Simulation summary

- InGa2AlO6 (R-3), (11-20) surface, 10.3 Å film: HSE06 hybrid DFT computed VBM–CBM gap 3.84 eV